cubic barium zirconate, point defect Cr$_{\mathrm{Zr}}$, 1-in-8 replacement by DFT-HSE06 → calculated gap between filled and empty levels 2.068 eV, net spin moment of the cell 2 μB, largest spin moment on one atom 2.028 μB
C54 RuAl$_{2}$, point defect Cd$_{\mathrm{Ru}}$, 1-in-8 replacement by DFT-r2SCAN → calculated gap between filled and empty levels 0.000 eV